Simulation summary

According to DFT (r2SCAN), Zr6InBi (Amm2) has an elastic constant (C44) of 41.7 GPa, an elastic constant (C55) of 31.6 GPa and an elastic constant (C66) of 57.8 GPa.